DFT results

HSE06 (relaxed in HSE06) predicts that Cl on O's site in amorphous InGaZnO4 (remark: a learned potential made the glass; not checked against measurements; some of its traps are shallow in r2SCAN, and may ionise in a larger cell) has a std. dev. of the charge-state transition level ε(+1/-1) over sites of 0.41 eV.